First-principles data

With BLYP, we obtain for Ge₃SeTe₂ [#12] (remark: doubtful) a hole conductivity effective mass (directional harmonic mean) of 0.035 m₀.
With rev-vdW-DF2, we obtain for B₂NP [#25] (remark: doubtful) a hole conductivity effective mass (directional harmonic mean) of 0.477 m₀.
With revPBE, we obtain for MgZnSn₂O₆ [#146] a hole conductivity effective mass (directional harmonic mean) of 2.369 m₀.
With mBJ, we obtain for Sc3In2N5 [Immm] a hole conductivity effective mass (directional harmonic mean) of 0.603 m₀.
Calculations on Al4PAs3 [Cm] with DFT-PBEsol yield a hole conductivity effective mass (directional harmonic mean) of 0.319 m₀, a modulus of rigidity (Hill average) of 39.43 GPa, a modulus of elasticity (Hill average) of 100.8 GPa, a Poisson's ratio from the Hill-averaged bulk and shear moduli of 0.278 and a hardness (Vickers, empirical estimate) of 5.954 GPa.
Calculations on cubic BaTiO3 [Pm-3m] with DFT-PBEsol (remark: doubtful) yield a hole conductivity effective mass (directional harmonic mean) of 1.129 m₀.
With DFT-r2SCAN, we obtain for Y2AlBN4 [Cm] (at 5 GPa) a hole conductivity effective mass (directional harmonic mean) of 1.849 m₀.
Calculations on KAgI2 [P-3m1] with PBE+D4 yield a hole conductivity effective mass (directional harmonic mean) of 0.811 m₀.
With DFT-PBE, we obtain for HfO2 [P42/nmc] (remark: doubtful) a hole conductivity effective mass (directional harmonic mean) of 1.231 m₀.
Calculations on SnCdSe2 [R3m] with DFT (LDA) yield a hole conductivity effective mass (directional harmonic mean) of 0.694 m₀.
Measurements on unstrained Bi2Te3 (R-3m) find a hole mass of 0.2 m_e (300 K). With DFT (LDA), we obtain for Bi₂Te₃ (dibismuth tritelluride) [#166] (under biaxial strain of -1.5% in the (0001) plane) (remark: doubtful: the gap is so narrow that the bands may be inverted) a hole conductivity effective mass (directional harmonic mean) of 0.050 m₀.
With LDA+U, we obtain for Sr3SnTi2O9 [Cmmm] a hole conductivity effective mass (directional harmonic mean) of 1.143 m₀.
With DFT-r2SCAN, we obtain for arsenopyrite iron arsenide sulfide (under biaxial strain of -1.5% in the (100) plane) (remark: doubtful) a hole conductivity effective mass (directional harmonic mean) of 1.622 m₀.
With DFT-PBEsol, we obtain for a 2D sheet of BiSb₃Se₃Te₃ (biaxial in-plane strain ε = +2.4%) a hole conductivity effective mass (directional harmonic mean) of 0.722 m₀, an energy relative to the unstrained structure of 7.904 meV per atom and an average in-plane stress (tensile positive) of 1.810 N/m.
Calculations on Mg2Pb4S5Se [P3m1] (on the lattice of Mg2Hg4S5Se) with DFT-PBE yield a hole conductivity effective mass (directional harmonic mean) of 0.631 m₀.
With DFT-PBE, we obtain for GeSi₂O₆ [#5] (+3% [100]/[010] shear strain) (remark: doubtful) a hole conductivity effective mass (directional harmonic mean) of 3.468 m₀.
Calculations on CaBaHf2O6 [P4/mmm] with DFT-PBE (remark: doubtful) yield a hole conductivity effective mass (directional harmonic mean) of 1.257 m₀.
Calculations on RbAgI₂ [#164] with DFT-r2SCAN yield a hole conductivity effective mass (directional harmonic mean) of 0.892 m₀.
Calculations on ordered KI₀.₅Br₀.₅ [#123] with DFT-r2SCAN yield a hole conductivity effective mass (directional harmonic mean) of 1.161 m₀, a modulus of rigidity (Hill average) of 7.59 GPa, a modulus of elasticity (Hill average) of 19.33 GPa, a C11 of 24.01 GPa and a C12 of 14.66 GPa.
Calculations on layered perovskite distrontium titanate (external pressure of 2 GPa) with DFT-r2SCAN yield a hole conductivity effective mass (directional harmonic mean) of 1.487 m₀.
Calculations on YCu₂InO₄ [#12] with DFT-PBEsol (remark: doubtful) yield a hole conductivity effective mass (directional harmonic mean) of 2.653 m₀.
Calculations on ordered In₀.₂₅Al₀.₇₅P [#160] with mBJ yield a hole conductivity effective mass (directional harmonic mean) of 0.418 m₀.
With DFT-PBEsol, we obtain for BeHgZn₂Te₄ [#5] (under biaxial strain of +0.8% in the (001) plane) a hole conductivity effective mass (directional harmonic mean) of 0.172 m₀, an energy relative to the unstrained structure of 0.987 meV per atom and a mean in-plane normal stress in the tension-positive convention of 0.748 GPa.
With mBJ, we obtain for In₂GaAlO₆ [#146] (uniaxial strain ε = +1% along [0001]) a hole conductivity effective mass (directional harmonic mean) of 2.071 m₀.
Calculations on K2NiF4-type distrontium stannate [#139] (under biaxial strain of +0.8% in the (110) plane) with DFT-PBEsol (remark: doubtful) yield a hole conductivity effective mass (directional harmonic mean) of 1.336 m₀.
With PBE+D3(BJ), we obtain for kochkarite (PbBi₄Te₇) [#164] (uniaxial strain ε = +0.8% along [112̄0]) a hole conductivity effective mass (directional harmonic mean) of 0.076 m₀.
With DFT-PBEsol, we obtain for ordered Hf₀.₅Zr₀.₅O₂ [#7] (under biaxial strain of +0.8% in the (001) plane) a hole conductivity effective mass (directional harmonic mean) of 1.717 m₀, an energy relative to the unstrained structure of 1.714 meV per atom and a mean in-plane normal stress in the tension-positive convention of 3.431 GPa.
With rev-vdW-DF2, we obtain for h-boron nitride (under biaxial strain of -3% in the (0001) plane) (remark: doubtful) a hole conductivity effective mass (directional harmonic mean) of 0.893 m₀.
Calculations on ordered Sn₀.₅Ge₀.₅S₂ [#164] with optB86b-vdW yield a hole conductivity effective mass (directional harmonic mean) of 0.638 m₀.
Calculations on thortveitite-type zinc pyrovanadate (-3.6% [100] uniaxial strain, lateral dimensions fixed) with DFT-PBEsol yield a hole conductivity effective mass (directional harmonic mean) of 2.563 m₀, an energy relative to the unstrained structure of 9.349 meV per atom and a uniaxial stress (+ tensile, − compressive) of -6.811 GPa.
Calculations on MgInAlO₄ [#160] (uniaxial strain ε = +1% along [11̄00]) with PBE+D3(BJ) (remark: doubtful) yield a hole conductivity effective mass (directional harmonic mean) of 2.815 m₀.
With DFT-r2SCAN, we obtain for CsCl-type caesium iodide [#221] (external pressure of 8 GPa) (remark: doubtful) a hole conductivity effective mass (directional harmonic mean) of 0.615 m₀.